At the MN15 level, γ-Ge3N4 (+3% axial strain along [111] at fixed cross-section) shows a calculated E_gap of 4.88 eV.
At the HSE06 level, PtNi5 (P-6m2) (+1.5% biaxial strain in the (0001) plane) shows a calculated E_gap of 0.00 eV.
According to mTASK, LaPbSbO6 (P312) (on the lattice of LaSnSbO6) has a calculated E_gap of 3.90 eV.
According to GW (G0W0@HSE06), AuCaSrAs (F-43m) (same cell size and shape as SrCaAuSb) has a calculated E_gap of 0.71 eV.
According to HSE06, KInSTe (Cc) (on the lattice of AgInSTe) has a calculated E_gap of 2.15 eV.
At the HSE06+D3(BJ) level, WTi3SSe7 (P3m1) shows a calculated E_gap of 0.00 eV.
According to mBEEF, Mn3Nb2Si (R-3m) has a calculated E_gap of 0.00 eV.
According to PBEsol, NbHfWO6 (P312) has a calculated E_gap of 0.00 eV.
According to HISS, Al2ZnV (I-4m2) has a calculated E_gap of 0.00 eV.
According to SCAN, GaInSc2N4 (Cmmm) has a calculated E_gap of 0.83 eV.
According to r2SCAN+rVV10, Hf2PbBaO6 (Cm) has a calculated E_gap of 3.36 eV.
According to rev-vdW-DF2, Hg2SeTe (P3m1) (+2.25% uniaxial strain along [1-100]) has a calculated E_gap of 0.00 eV.